Compound, System, Functional, Remark, Result
α-cristobalite SiO2 (101) with silanol number α_OH = 4.9 nm⁻² (single silanols), "Si atom (in C4H12NO3Si; bonded to H, O and N, and to O of the surface) of the adsorbed product of the step O-SiH2(NHtBu)* + O3 → O-SiH(NHtBu)(OOOH)* (earlier: SiH2(NHtBu)2 binds at O-H and loses NHtBu as tBuNH2), θ = 0.61 nm⁻²", HSE06 ΔSCF on r2SCAN+rVV10 geometries, not checked against measurements; the product may have lower forms, core-level Si 2p3/2 binding-energy shift (relative to Si bonded to 2 H and 2 N in gaseous SiH2(NHtBu)2) 1.62 eV
reaction Si3H8* + Cl* → SiH3SiH2SiH2* + HCl* on Si-terminated IrSi(011) (axes b < a < c) precovered with 7.6 Cl per nm², slab cell with a surface area of 1.57 nm², harmonic transition-state theory on RPBE//rev-vdW-DF2, "the layer rearranges into a higher form than its reference, and a lower one may exist; may be too fast, as any rise to the separated fragments isn't counted", "log10 of the site-normalized forward rate constant in s⁻¹ at unit coverages, 200 °C -15.8; log10 of the site-normalized forward rate constant in s⁻¹ at unit coverages, 300 °C -11.2; log10 of the site-normalized forward rate constant in s⁻¹ at unit coverages, 400 °C -7.9"
reaction Me-amd* → CH3NC(CH2)NCH3* + H* on Al/Cu-terminated θ-CuAl2(101), "Me-amd: N,N'-dimethylacetamidinate", optB88-vdW//rev-vdW-DF2, not checked against measurements, ΔE of reaction with adsorbates at infinite separation 0.52 eV
pristine W(110) after an uptake of 4.7 O atoms nm⁻², "recoil ejection of WO from the surface, whole WO group kicked away from the surface along its normal, ligands shared with neighbours included, 10 W-W, 1 W-O and 2 O-W surface bonds, W 1.15 Å below the topmost atom, 0.85 nm² slab cell at 0 K", r2SCAN+rVV10 on r2SCAN geometries, the same calculation in r2SCAN missed its lab check on differences between elements' cohesive energies, frozen-geometry removal energy E_rem of neutral WO 13.87 eV